Computed values

CaSc4Ga5 [P4/mmm], (101) surface, thickness t = 9.9 Å by PBEsol → near-Fermi-level density of states (DOS, window half-width ≈ 0.2 eV) 0.686 states/eV per atom
Ti4SnBiN2 [P-6m2], (11-20) surface, thickness t = 6.4 Å by AM05 → near-Fermi-level density of states (DOS, window half-width ≈ 0.2 eV) 0.671 states/eV per atom
Fe2CoPt [I-4m2] by BEEF-vdW → near-Fermi-level density of states (DOS, window half-width ≈ 0.2 eV) 0.872 states/eV per atom, Fermi-surface average of v_F 2.998 10⁵ m/s, spin polarisation near the Fermi level -58.17 %, largest local magnetic moment (spin contribution) 2.709 μB
Sc4PtNi2Au [R-3m], (10-10) surface, 5.3 Å film by PBEsol → near-Fermi-level density of states (DOS, window half-width ≈ 0.2 eV) 0.806 states/eV per atom
LaIrSn3 [I4mm] by PBEsol → near-Fermi-level density of states (DOS, window half-width ≈ 0.2 eV) 0.346 states/eV per atom, G_Hill 26.59 GPa, modulus of elasticity (Hill average) 72.55 GPa, elastic stiffness coefficient c11 146.9 GPa, elastic stiffness coefficient c12 50.42 GPa, elastic stiffness coefficient c13 67.21 GPa
BaSbAs [P3m1], (11-20) surface, thickness t = 9.6 Å by PBEsol → near-Fermi-level density of states (DOS, window half-width ≈ 0.2 eV) 0.527 states/eV per atom
CrCo2Ge [Fm-3m], (110) surface, 4.0 Å film by BEEF-vdW → near-Fermi-level density of states (DOS, window half-width ≈ 0.2 eV) 1.182 states/eV per atom, spin polarisation near the Fermi level 44.09 %, largest local magnetic moment (spin contribution) 2.443 μB
TiNb, (110)-cut slab, slab thickness of about 10 Å by HSE12s → near-Fermi-level density of states (DOS, window half-width ≈ 0.2 eV) 1.286 states/eV per atom
Hf2MoPd [P4/mmm], (110) surface, thickness t = 7.0 Å by MS1 → near-Fermi-level density of states (DOS, window half-width ≈ 0.2 eV) 1.024 states/eV per atom
IrRh2NiAl4 [R-3m], (10-10) surface, thickness t = 4.8 Å by r2SCAN → near-Fermi-level density of states (DOS, window half-width ≈ 0.2 eV) 0.473 states/eV per atom
Sc5RuAu4 [P4/mmm] by HSE06 → near-Fermi-level density of states (DOS, window half-width ≈ 0.2 eV) 0.455 states/eV per atom
HfNbTi3C5 [I4mm], (110) surface, thickness t = 8.8 Å by r2SCAN → near-Fermi-level density of states (DOS, window half-width ≈ 0.2 eV) 0.212 states/eV per atom
CaLa2Zn [Immm], (001) surface, thickness t = 12.3 Å by HSE06 → near-Fermi-level density of states (DOS, window half-width ≈ 0.2 eV) 1.026 states/eV per atom
La3Ru2Cu4 [C2/m], (110) surface, thickness t = 7.8 Å by HSE06 → near-Fermi-level density of states (DOS, window half-width ≈ 0.2 eV) 0.333 states/eV per atom
Y3PdAl3Si2 [P-62m], (10-10) surface, thickness t = 11.8 Å by HSEsol → near-Fermi-level density of states (DOS, window half-width ≈ 0.2 eV) 0.191 states/eV per atom
TaRuRhGe [I-4m2], (100) surface, thickness t = 4.0 Å by PBEsol → near-Fermi-level density of states (DOS, window half-width ≈ 0.2 eV) 0.657 states/eV per atom